Calculated properties

- Y2Zr2O7 in Fd-3m, +1.2% uniaxial strain along [001]: DFT-HSE06 calculated smallest direct gap 4.498 eV, energy relative to the unstrained cell 1.475 meV/atom, uniaxial stress, positive in tension 3.249 GPa
- SrAuO2 in C2/m, -1.5% uniaxial strain along [010]: GW (G0W0@LDA) calculated smallest direct gap 3.228 eV